At the r2SCAN level, ZnRh2O4 (Fd-3m) shows a maximum directional lattice thermal conductivity at 300 K from the Boltzmann transport equation with r2SCAN of 52.76 W/m-K, a Λ at κ_cum/κ_L = 0.5 (r2SCAN phonon BTE, 300 K) of 180.8 nm, a κ_L (avg., isotopically pure, 300 K, r2SCAN-BTE) of 55.01 W/m-K, a relative weight of four-phonon processes in the scattering of heat-conducting phonons at 300 K (r2SCAN Boltzmann transport) of 6 % and a r2SCAN isotope effect P = (κ_pure − κ_nat)/κ_nat on the lattice thermal conductivity at 300 K of 4.3 %. According to r2SCAN, monoclinic lanthanum orthotantalate (P2_1/c, No. 14) (temperature: 300) has a maximum directional lattice thermal conductivity at 300 K from the Boltzmann transport equation with r2SCAN of 4.02 W/m-K, a κ_L (avg., isotopically pure, 300 K, r2SCAN-BTE) of 2.79 W/m-K, a relative weight of four-phonon processes in the scattering of heat-conducting phonons at 300 K (r2SCAN Boltzmann transport) of 9 % and a Λ at κ_cum/κ_L = 0.5 (r2SCAN phonon BTE, 300 K) of 8.4 nm. According to r2SCAN, SrPbGeS4 (Ama2, No. 40) (temperature: 300) has a maximum directional lattice thermal conductivity at 300 K from the Boltzmann transport equation with r2SCAN of 0.46 W/m-K, a lowest directional κ_L at 300 K (r2SCAN, phonon BTE) of 0.38 W/m-K, a max-to-min anisotropy ratio of the phonon thermal conductivity at 300 K from r²SCAN BTE calculations of 1.23, a κ_L (avg., isotopically pure, 300 K, r2SCAN-BTE) of 0.42 W/m-K, an average phonon linewidth-to-frequency ratio at 300 K from the Boltzmann transport equation with r2SCAN of 6.7 % and a relative coherence contribution to the lattice thermal conductivity at 300 K (BTE, r2SCAN) of 39 %. According to r2SCAN, karrooite (magnesium dititanate) has a maximum directional lattice thermal conductivity at 300 K from the Boltzmann transport equation with r2SCAN of 10.90 W/m-K, a Λ at κ_cum/κ_L = 0.5 (r2SCAN phonon BTE, 300 K) of 66.7 nm, a κ_L (avg., isotopically pure, 300 K, r2SCAN-BTE) of 10.00 W/m-K and a relative weight of four-phonon processes in the scattering of heat-conducting phonons at 300 K (r2SCAN Boltzmann transport) of 7 %. At the r2SCAN level, CaSc2S4 (P2_1/m, No. 11) (temperature: 300) shows a maximum directional lattice thermal conductivity at 300 K from the Boltzmann transport equation with r2SCAN of 7.93 W/m-K, a κ_L (avg., isotopically pure, 300 K, r2SCAN-BTE) of 4.79 W/m-K, a relative weight of four-phonon processes in the scattering of heat-conducting phonons at 300 K (r2SCAN Boltzmann transport) of 6 % and a Λ at κ_cum/κ_L = 0.5 (r2SCAN phonon BTE, 300 K) of 17.0 nm. According to r²SCAN+rVV10, BaB2S4 (I422, No. 97) (temperature: 300) has a maximum directional lattice thermal conductivity at 300 K from the Boltzmann transport equation with r2SCAN of 20.59 W/m-K, a lowest directional κ_L at 300 K (r2SCAN+vdW) of 3.19 W/m-K, a κ_L,max/κ_L,min (r2SCAN+vdW, 300 K) of 6.5, a κ_L (avg., isotopically pure, 300 K, r2SCAN-BTE) of 9.27 W/m-K, a mean phonon Γ/ω (r2SCAN+vdW, 300 K) of 1.5 % and a relative coherence contribution to the lattice thermal conductivity at 300 K (BTE, r2SCAN) of 2 %. According to r2SCAN, orthorhombic perovskite YGaO3 (temperature: 300) has a maximum directional lattice thermal conductivity at 300 K from the Boltzmann transport equation with r2SCAN of 7.45 W/m-K, a lowest directional κ_L at 300 K (r2SCAN, phonon BTE) of 6.65 W/m-K, a max-to-min anisotropy ratio of the phonon thermal conductivity at 300 K from r²SCAN BTE calculations of 1.12, a κ_L (avg., isotopically pure, 300 K, r2SCAN-BTE) of 7.16 W/m-K, an average phonon linewidth-to-frequency ratio at 300 K from the Boltzmann transport equation with r2SCAN of 2.3 % and a relative coherence contribution to the lattice thermal conductivity at 300 K (BTE, r2SCAN) of 9 %. According to r2SCAN, PrSmO2Te (P4/nmm, No. 129) (temperature: 300) has a maximum directional lattice thermal conductivity at 300 K from the Boltzmann transport equation with r2SCAN of 8.18 W/m-K, a κ_L (avg., isotopically pure, 300 K, r2SCAN-BTE) of 6.41 W/m-K, a relative weight of four-phonon processes in the scattering of heat-conducting phonons at 300 K (r2SCAN Boltzmann transport) of 11 % and a Λ at κ_cum/κ_L = 0.5 (r2SCAN phonon BTE, 300 K) of 12.0 nm.